Simulation summary

GdScS3 (gadolinium scandium sulfide) (Pnma)
functional: r2SCAN
maximum local spin magnetic moment μ_spin within a sphere: 6.97 μB
ΔE (lowest non-altermagnetic order minus lowest altermagnetic order): -0.1 meV per magnetic atom